Relaxed structures from a DFT study of interstitial H at the Te core of the 30° Shockley partial in CdTe (F-43m)

They can include metastable forms and reference structures, such as a clean host or a free molecule. Learned potentials proposed many of the starting structures, and made any amorphous part.

The defect in the dipole's cell (Cd288HTe288, charge +3), relaxed in r2SCAN:
577
Lattice="24.8616 -22.7179 1.0841 23.4425 22.7179 -1.3517 0 0 18.5481" pbc="T T T"
Cd 33.168 11.81 -0.697
Te 14.401 10.838 -0.634
Te 30.509 10.859 -0.571
Te 19.834 7.083 -0.456
Te 27.889 7.073 -0.452
Cd 30.546 8.031 -0.537
Te 22.474 10.851 -0.482
Cd 17.088 11.778 -0.533
Cd 25.151 11.788 -0.495
Te 17.11 14.633 -0.542
Te 25.142 14.628 -0.48
Cd 19.8 15.564 -0.475
Cd 27.813 15.571 -0.54
Te 27.826 18.41 -0.465
Cd 22.518 8.013 -0.432
Te 19.857 18.414 -0.399
Cd 22.543 19.38 -0.39
Te 25.317 3.288 -0.313
Cd 27.973 4.243 -0.348
Te 30.872 -0.519 -0.118
Cd 17.655 0.505 -0.123
Cd 25.539 0.462 -0.119
Cd 33.484 0.505 -0.124
Te 20.376 -4.261 0.115
Te 28.419 -4.274 0.076
Cd 31.1 -3.357 0.121
Cd 23.045 -3.315 0.061
Te 36.612 -4.21 0.212
Cd 15.099 -3.381 0.216
Te 33.911 -8.054 0.264
Cd 36.59 -7.09 0.34
Cd 12.433 -7.332 0.497
Te 12.511 -4.507 0.486
Cd 39.32 -3.378 0.607
Te 9.717 -8.081 0.681
Cd 7.045 -3.368 0.778
Te 47.573 -0.494 0.842
Te 7.039 -0.513 0.906
Te 39.593 -0.501 0.899
Cd 44.924 0.477 0.904
Cd 4.423 0.544 1.051
Te 4.884 3.335 1.336
Cd 39.958 4.374 1.315
Cd 7.61 4.237 1.38
Te 39.935 7.178 1.394
Te 7.669 7.073 1.49
Cd 37.232 0.755 1.568
Te 37.258 3.51 1.634
Cd 34.542 8.104 1.611
Te 34.536 10.92 1.614
Te 13.198 3.255 1.735
Cd 10.375 7.97 1.661
Cd 13.062 11.805 1.672
Te 11.06 -0.67 1.8
Te 15.786 7.079 1.783
Te 31.904 7.101 1.779
Te 18.445 10.856 1.793
Te 26.499 10.855 1.822
Cd 21.131 11.787 1.837
Cd 29.168 11.802 1.753
Te 21.139 14.631 1.844
Te 29.157 14.64 1.769
Cd 23.818 15.577 1.844
Cd 15.886 4.245 1.878
Cd 31.943 4.279 1.871
Te 23.871 7.077 1.892
Cd 18.477 8.013 1.856
Cd 26.542 8.02 1.866
Te 23.862 18.42 1.921
Cd 26.533 19.385 1.869
Te 21.291 3.305 1.98
Te 29.316 3.281 1.979
Cd 23.966 4.243 1.995
Te 18.88 -0.477 2.243
Te 26.87 -0.499 2.215
Te 34.869 -0.505 2.206
Cd 13.687 0.496 2.155
Cd 21.543 0.483 2.205
Cd 29.524 0.456 2.189
Cd 24.395 -18.438 2.439
Te 24.382 -4.26 2.391
Cd 19.051 -3.308 2.43
Cd 27.059 -3.333 2.387
Te 21.716 -19.414 2.504
Te 24.472 -15.605 2.524
Cd 27.155 -14.657 2.513
Te 27.178 -11.819 2.531
Te 21.784 -8.026 2.536
Te 29.852 -8.048 2.509
Cd 24.463 -7.096 2.489
Te 32.492 -4.275 2.454
Cd 35.179 -3.373 2.495
Cd 19.178 -14.615 2.611
Cd 21.828 -10.859 2.562
Cd 29.865 -10.894 2.564
Cd 16.433 -7.114 2.638
Cd 32.537 -7.134 2.571
Te 16.39 -4.278 2.565
Te 35.25 -11.89 2.673
Te 19.147 -11.792 2.651
Te 37.937 -8.049 2.673
Cd 11.061 -3.485 2.651
Cd 13.785 -10.918 2.815
Te 13.777 -8.094 2.846
Cd 40.633 -7.145 2.859
Te 40.687 -4.282 2.925
Cd 8.38 -7.137 3.007
Cd 43.397 -3.358 3.008
Te 8.391 -4.293 3.07
Cd 8.496 0.54 3.057
Te 43.593 -0.511 3.218
Cd 40.98 0.517 3.225
Te 3.226 -0.49 3.385
Cd 0.575 0.49 3.447
Te 41.191 3.32 3.617
Te 9.043 3.248 3.68
Cd 38.595 8.11 3.726
Te 35.909 7.21 3.923
Cd 33.178 11.841 3.936
Cd 11.786 4.142 4.013
Cd 35.863 4.412 3.965
Te 11.73 6.998 3.995
Te 14.404 10.849 4.004
Cd 14.409 7.994 4.09
Cd 30.549 8.044 4.099
Te 30.519 10.874 4.066
Cd 17.093 11.785 4.107
Cd 25.158 11.799 4.142
Te 17.114 14.639 4.097
Cd 27.832 15.594 4.095
Te 17.239 3.304 4.23
Te 33.293 3.315 4.198
Te 19.834 7.079 4.183
Te 27.893 7.077 4.185
Cd 22.518 8.014 4.207
Te 22.481 10.854 4.156
Te 25.161 14.64 4.156
Cd 19.806 15.567 4.165
Te 19.866 18.416 4.24
Te 27.876 18.437 4.167
Te 25.313 3.29 4.325
Cd 19.929 4.242 4.286
Cd 27.97 4.246 4.29
Cd 22.555 19.376 4.253
Te 22.852 -0.481 4.542
Te 30.877 -0.517 4.521
Cd 17.492 0.484 4.515
Cd 25.518 0.463 4.521
Cd 33.487 0.51 4.514
Te 14.813 -0.5 4.564
Te 25.72 -19.402 4.75
Cd 28.407 -18.438 4.744
Te 28.423 -4.273 4.716
Cd 23.034 -3.313 4.703
Cd 20.432 -18.43 4.833
Te 28.493 -15.604 4.83
Te 25.811 -8.039 4.81
Cd 28.492 -7.116 4.821
Te 20.359 -4.25 4.764
Te 36.613 -4.212 4.849
Cd 31.103 -3.356 4.759
Te 20.475 -15.601 4.921
Cd 31.186 -14.68 4.885
Cd 23.155 -14.649 4.85
Te 23.158 -11.815 4.877
Te 31.219 -11.837 4.885
Cd 25.839 -10.878 4.85
Te 33.913 -8.056 4.899
Cd 20.439 -7.085 4.854
Cd 15.017 -3.339 4.851
Cd 17.806 -10.852 4.974
Cd 33.912 -10.917 4.98
Te 17.763 -8.022 4.967
Cd 36.591 -7.092 4.977
Te 15.129 -11.789 5.136
Cd 12.39 -7.107 5.117
Te 12.341 -4.258 5.063
Cd 39.321 -3.379 5.245
Te 9.723 -8.046 5.317
Cd 7.092 -3.306 5.414
Te 7.317 -0.459 5.48
Te 39.591 -0.502 5.537
Te 47.584 -0.499 5.497
Cd 44.934 0.476 5.549
Cd 4.632 0.495 5.65
H 10.683 -0.665 5.655
Te 4.919 3.314 5.958
Cd 7.632 4.22 5.989
Cd 39.959 4.375 5.952
Te 39.938 7.18 6.027
Te 7.682 7.063 6.107
Cd 37.233 0.758 6.205
Cd 34.544 8.126 6.247
Te 37.259 3.513 6.27
Cd 10.38 7.975 6.301
Te 34.534 10.945 6.25
Cd 13.064 11.808 6.314
Te 13.181 3.278 6.408
Te 15.787 7.089 6.426
Te 31.908 7.113 6.416
Te 18.45 10.86 6.431
Cd 29.163 11.795 6.39
Te 29.142 14.631 6.411
Cd 15.875 4.256 6.529
Cd 31.943 4.289 6.507
Te 23.866 7.071 6.53
Cd 18.48 8.017 6.494
Cd 26.537 8.015 6.502
Te 26.495 10.851 6.46
Cd 21.137 11.793 6.473
Te 21.151 14.637 6.481
Cd 23.833 15.585 6.481
Cd 26.569 19.4 6.506
Te 21.28 3.299 6.623
Te 29.317 3.286 6.615
Cd 23.957 4.235 6.634
Te 23.894 18.428 6.557
Te 26.869 -0.499 6.844
Te 34.872 -0.505 6.843
Cd 21.469 0.471 6.831
Cd 29.522 0.46 6.822
Te 18.789 -0.465 6.871
Cd 13.691 0.545 6.934
Te 24.38 -4.26 7.026
Cd 27.057 -3.333 7.023
Te 21.725 -19.416 7.141
Cd 24.407 -18.444 7.078
Te 29.855 -8.049 7.145
Cd 24.464 -7.096 7.125
Te 32.495 -4.276 7.09
Cd 35.182 -3.372 7.132
Cd 18.997 -3.295 7.062
Te 24.478 -15.61 7.162
Cd 27.159 -14.659 7.152
Cd 19.181 -14.612 7.247
Te 27.183 -11.821 7.168
Cd 21.831 -10.859 7.198
Cd 29.869 -10.894 7.198
Te 21.785 -8.027 7.168
Cd 32.541 -7.135 7.208
Te 16.322 -4.24 7.192
Te 35.252 -11.885 7.31
Te 19.15 -11.789 7.283
Te 37.938 -8.046 7.312
Cd 16.399 -7.081 7.275
Te 11.062 -0.653 7.273
Cd 13.759 -10.818 7.438
Te 13.715 -7.983 7.462
Cd 40.635 -7.143 7.498
Cd 11.046 -3.546 7.484
Cd 8.362 -7.154 7.649
Te 40.69 -4.28 7.562
Cd 43.402 -3.36 7.645
Te 8.355 -4.316 7.721
Te 43.593 -0.513 7.854
Cd 40.98 0.515 7.86
Cd 8.471 0.561 7.897
Te 3.333 -0.477 7.986
Cd 0.662 0.478 8.063
Te 41.197 3.317 8.25
Te 8.998 3.308 8.339
Cd 38.59 8.127 8.345
Cd 35.862 4.417 8.598
Te 11.724 7.012 8.639
Te 35.909 7.215 8.554
Te 14.406 10.85 8.644
Cd 33.175 11.851 8.579
Cd 11.748 4.155 8.69
Cd 14.407 7.993 8.738
Cd 30.548 8.047 8.737
Te 30.518 10.877 8.705
Cd 17.094 11.786 8.745
Te 17.118 14.64 8.733
Cd 27.831 15.595 8.744
Te 33.293 3.317 8.831
Te 19.832 7.079 8.822
Te 27.892 7.078 8.822
Cd 22.515 8.013 8.845
Te 22.48 10.853 8.794
Cd 25.157 11.798 8.781
Te 25.16 14.639 8.797
Cd 19.81 15.569 8.8
Te 27.875 18.436 8.817
Te 17.232 3.305 8.875
Cd 19.92 4.242 8.93
Cd 27.969 4.246 8.926
Te 19.876 18.418 8.874
Cd 22.567 19.38 8.882
Te 25.312 3.289 8.962
Te 22.842 -0.483 9.145
Cd 25.509 0.46 9.143
Cd 33.486 0.512 9.148
Te 30.877 -0.518 9.152
Cd 17.475 0.489 9.206
Te 28.425 -4.276 9.349
Cd 23.016 -3.314 9.33
Te 14.793 -0.466 9.341
Te 25.742 -19.408 9.382
Cd 28.431 -18.452 9.369
Te 25.813 -8.042 9.444
Te 20.341 -4.25 9.377
Cd 31.104 -3.356 9.394
Cd 20.438 -18.433 9.468
Te 28.504 -15.615 9.46
Cd 23.159 -14.652 9.486
Cd 31.195 -14.684 9.504
Te 23.162 -11.818 9.51
Te 31.222 -11.839 9.517
Cd 25.842 -10.88 9.486
Te 33.914 -8.056 9.537
Cd 20.431 -7.084 9.478
Cd 28.495 -7.118 9.457
Te 36.613 -4.211 9.486
Cd 14.99 -3.306 9.513
Te 20.479 -15.604 9.553
Cd 33.913 -10.917 9.619
Cd 17.801 -10.848 9.601
Te 17.753 -8.017 9.581
Cd 36.591 -7.091 9.615
Te 15.118 -11.769 9.733
Cd 12.381 -7.077 9.816
Te 12.331 -4.233 9.875
Cd 39.32 -3.379 9.881
Te 9.719 -8.039 9.962
Cd 7.104 -3.332 10.089
Te 47.61 -0.494 10.099
Te 7.308 -0.486 10.231
Te 39.587 -0.502 10.17
Cd 44.956 0.475 10.171
Cd 4.641 0.493 10.329
Te 4.907 3.317 10.604
Cd 7.604 4.266 10.647
Cd 39.958 4.373 10.578
Te 39.936 7.177 10.642
Cd 37.227 0.758 10.836
Te 7.674 7.101 10.751
Te 37.258 3.513 10.902
Cd 34.542 8.116 10.883
Te 34.534 10.932 10.884
Te 13.142 3.221 11.041
Cd 10.381 7.982 10.95
Cd 13.065 11.81 10.952
Cd 29.166 11.807 11.028
Cd 31.943 4.284 11.142
Te 15.774 7.056 11.065
Te 31.906 7.106 11.05
Cd 18.462 8.002 11.131
Cd 26.54 8.02 11.139
Te 18.443 10.848 11.068
Te 26.499 10.855 11.097
Cd 21.129 11.785 11.109
Te 21.144 14.631 11.118
Te 29.159 14.642 11.054
Cd 23.824 15.581 11.118
Te 29.317 3.282 11.249
Cd 15.829 4.21 11.172
Te 23.869 7.075 11.167
Te 23.882 18.425 11.196
Cd 26.557 19.395 11.15
Te 21.286 3.302 11.26
Cd 23.961 4.241 11.272
Te 18.854 -0.479 11.496
Te 26.869 -0.501 11.466
Te 34.868 -0.505 11.478
Cd 21.517 0.476 11.458
Cd 29.522 0.456 11.453
Te 24.379 -4.262 11.647
Cd 24.417 -18.448 11.707
Te 32.493 -4.276 11.727
Cd 19.001 -3.312 11.696
Cd 27.055 -3.334 11.653
Cd 13.36 0.427 11.659
Te 21.733 -19.416 11.776
Te 24.483 -15.613 11.795
Cd 27.167 -14.665 11.781
Te 27.184 -11.826 11.803
Cd 21.83 -10.86 11.827
Cd 29.871 -10.9 11.833
Te 29.854 -8.053 11.782
Te 21.783 -8.028 11.79
Cd 24.462 -7.098 11.755
Cd 32.539 -7.135 11.844
Te 16.334 -4.257 11.825
Cd 35.18 -3.373 11.769
Cd 19.18 -14.617 11.876
Te 19.149 -11.794 11.905
Te 37.939 -8.044 11.949
Cd 16.412 -7.089 11.905
Te 35.252 -11.879 11.951
Cd 13.769 -10.864 12.065
Te 13.744 -8.037 12.095
Cd 40.636 -7.142 12.133
Te 40.69 -4.279 12.197
Cd 11.021 -3.238 12.237
Cd 8.382 -7.128 12.299
Cd 43.401 -3.357 12.275
Te 8.398 -4.297 12.389
Te 43.593 -0.509 12.472
Cd 8.648 0.517 12.545
Cd 40.979 0.519 12.489
Te 3.291 -0.48 12.628
Cd 0.63 0.482 12.696
Te 41.193 3.322 12.882
Te 11.145 -0.571 13.044
Te 8.95 3.322 12.978
Cd 38.597 8.087 12.975
Cd 35.86 4.405 13.235
Te 35.908 7.203 13.19
Cd 33.176 11.827 13.216
Cd 11.689 4.128 13.287
Te 11.723 6.994 13.28
Te 14.403 10.841 13.281
Te 30.516 10.867 13.339
Cd 14.401 7.984 13.37
Cd 30.549 8.038 13.372
Te 22.476 10.852 13.43
Cd 17.09 11.779 13.381
Cd 25.153 11.797 13.416
Te 17.112 14.634 13.37
Te 25.155 14.637 13.433
Cd 19.802 15.565 13.435
Cd 27.825 15.595 13.376
Te 17.237 3.29 13.507
Te 33.29 3.31 13.467
Te 19.829 7.079 13.457
Te 27.892 7.075 13.457
Cd 22.513 8.013 13.48
Te 19.86 18.414 13.51
Te 27.868 18.435 13.46
Cd 22.547 19.377 13.515
Te 25.319 3.289 13.596
Cd 19.918 4.244 13.564
Cd 27.974 4.245 13.561
Te 22.876 -0.485 13.775
Te 30.871 -0.52 13.788
Cd 17.571 0.478 13.833
Cd 25.537 0.461 13.777
Cd 33.482 0.506 13.785
Te 14.939 -0.513 13.933
Te 25.73 -19.407 14.025
Cd 28.419 -18.449 14.01
Te 20.367 -4.262 14.002
Te 28.419 -4.276 13.983
Cd 31.099 -3.358 14.03
Cd 23.036 -3.317 13.961
Cd 20.436 -18.431 14.099
Te 28.499 -15.611 14.1
Cd 23.157 -14.651 14.116
Te 23.157 -11.816 14.144
Cd 25.839 -10.88 14.118
Te 25.808 -8.041 14.078
Cd 20.443 -7.095 14.112
Cd 28.491 -7.12 14.092
Te 36.614 -4.209 14.123
Te 20.476 -15.602 14.187
Cd 31.189 -14.677 14.155
Te 31.218 -11.832 14.161
Cd 17.81 -10.869 14.232
Te 33.913 -8.051 14.176
Te 17.771 -8.041 14.204
Cd 15.022 -3.332 14.173
Cd 33.91 -10.912 14.257
Cd 36.591 -7.089 14.251
Te 15.135 -11.814 14.354
Cd 12.412 -7.163 14.45
Te 12.39 -4.344 14.485
Cd 39.322 -3.376 14.516
Te 9.729 -8.066 14.599
Cd 7.088 -3.301 14.708
Te 47.572 -0.496 14.725
Te 7.225 -0.462 14.846
Te 39.594 -0.499 14.805
Cd 44.924 0.48 14.803
Cd 4.574 0.502 14.976
Cd 39.958 4.369 15.219
Te 4.885 3.322 15.253
Cd 7.589 4.256 15.293
Te 39.935 7.174 15.29
Te 7.666 7.093 15.4
Cd 37.23 0.752 15.472
Te 37.257 3.508 15.54
Cd 34.54 8.097 15.521
Te 34.534 10.911 15.523
Cd 10.373 7.978 15.575
Cd 13.062 11.808 15.585
Te 13.119 3.178 15.663
Te 15.766 7.035 15.698
Te 31.901 7.097 15.688
Te 18.436 10.838 15.704
Te 26.494 10.851 15.732
Cd 21.121 11.778 15.746
Cd 29.163 11.793 15.661
Te 29.147 14.627 15.685
Cd 15.813 4.185 15.791
Cd 31.942 4.275 15.781
Te 23.871 7.077 15.802
Cd 18.453 7.99 15.767
Cd 26.542 8.017 15.774
Te 21.134 14.624 15.754
Cd 23.813 15.574 15.752
Te 23.855 18.418 15.83
Cd 26.525 19.39 15.775
Te 21.3 3.304 15.888
Te 29.315 3.279 15.888
Cd 23.972 4.245 15.905
Te 18.938 -0.491 16.126
Te 26.869 -0.501 16.114
Te 34.867 -0.506 16.115
Cd 21.586 0.484 16.099
Cd 29.523 0.453 16.095
Cd 13.584 0.429 16.234
Cd 24.403 -18.44 16.344
Te 24.38 -4.261 16.29
Cd 19.056 -3.321 16.33
Cd 27.057 -3.335 16.292
Te 21.72 -19.413 16.413
Te 24.475 -15.606 16.432
Cd 27.158 -14.658 16.416
Te 27.179 -11.82 16.44
Te 21.783 -8.029 16.434
Te 29.851 -8.049 16.42
Cd 24.462 -7.098 16.394
Te 16.407 -4.309 16.444
Te 32.49 -4.275 16.364
Cd 35.178 -3.373 16.405
Cd 19.178 -14.619 16.515
Te 19.147 -11.796 16.55
Cd 21.828 -10.862 16.466
Cd 29.866 -10.896 16.475
Cd 16.445 -7.137 16.542
Cd 32.536 -7.134 16.482
Te 35.249 -11.882 16.587
Te 37.937 -8.047 16.585
Cd 13.789 -10.951 16.694
Te 13.793 -8.133 16.708
Cd 40.633 -7.144 16.769
Te 40.685 -4.281 16.835
Cd 11.07 -3.534 16.841
Cd 8.371 -7.159 16.919
Cd 43.396 -3.357 16.915
Te 8.372 -4.325 17.006
Te 43.591 -0.509 17.118
Cd 40.977 0.519 17.132
Cd 8.392 0.526 17.208
Te 3.207 -0.483 17.255
Cd 0.559 0.493 17.327
Te 11.01 -0.682 17.52
Te 41.189 3.321 17.526
Te 8.967 3.281 17.617
Cd 38.599 8.088 17.627
Te 35.909 7.2 17.831
Cd 11.721 4.125 17.927
Cd 35.862 4.402 17.874
Te 11.718 6.986 17.906
Cd 14.398 7.981 17.997
Te 17.253 3.301 18.128
Te 33.291 3.31 18.107
Cd 19.937 4.249 18.189
Te 22.877 -0.482 18.445
Te 15.034 -0.553 18.48
Cd 28.399 -18.433 18.648
Te 25.712 -19.402 18.663
Cd 20.43 -18.429 18.74
Te 28.49 -15.6 18.74
Te 25.806 -8.038 18.719
Cd 28.489 -7.117 18.732
Te 20.472 -15.599 18.83
Cd 31.184 -14.68 18.8
Cd 23.153 -14.648 18.756
Te 23.154 -11.813 18.786
Te 31.217 -11.835 18.801
Cd 25.836 -10.878 18.758
Cd 20.45 -7.095 18.76
Cd 17.809 -10.872 18.88
Cd 33.909 -10.915 18.894
Te 17.778 -8.043 18.868
Te 15.134 -11.813 19.025
